We ran HSE06 on r2SCAN geometries on a Zn atom (bonded to 4 O; 3.78 Å from the defect) at an O vacancy holding two H (charge +2; as one H on metal and a hydroxyl; the missing O was bonded to 2 Ga and 2 Zn; nearest metals Ga at 1.8 Å, Ga at 1.9 Å, Zn at 2.6 Å, Zn at 3.4 Å and Zn at 3.6 Å) in a-InGaZnO$_4$ at a low density of 5.24 g/cm³ (remark: such values missed their lab check; a learned potential made the glass; includes a lasting rearrangement of the glass) and found that its ⁶⁷Zn quadrupole coupling C_Q (eQV_zz/h) is 20.8 MHz.